PBE gives HfNbN2 [P4/mmm] (on the lattice of HfVN2) a mean distance to the nearest neighbour of 2.185 Å and a mean distance from the Nb site to its 6 nearest neighbours of 2.186 Å.
PBE gives RbP2BiSe6 [P21] (on the lattice of KP2BiSe6) a mean distance to the nearest neighbour of 2.395 Å and a mean distance from the Rb site to its 8 nearest neighbours of 3.621 Å.